| formula | space group | case | method | remark | result |
|---|---|---|---|---|---|
| tungsten vanadium selenide WV3Se8 | Cm | free-standing 2D crystal, 2 layers | rVV10 | - | density of states within about 0.2 eV of the Fermi energy 0.356 states/eV per atom; largest on-site spin moment 0.919 Bohr magnetons |
| Sr-Ga compound SrGa6 | P4/nbm | (101) surface plane, 7.2 Å film | DFT (PBEsol) | doubtful | density of states within about 0.2 eV of the Fermi energy 0.450 states/eV per atom |
| Fe2Co3 | - | (0001) film, about 8 Å thick ({111} on the underlying cubic axes), with Mn for the outermost Co | HSE06 hybrid DFT | doubtful: the cells may be in different spin or electronic states, so their differences needn't come from the stated change | density of states within about 0.2 eV of the Fermi energy 0.303 states/eV per atom; spin polarization ratio near the Fermi energy -43.79 % |
| Ta-Pt compound TaPt2 | I4/mmm | (110) surface plane, 4.8 Å film | HSE03+SOC | - | density of states within about 0.2 eV of the Fermi energy 0.592 states/eV per atom |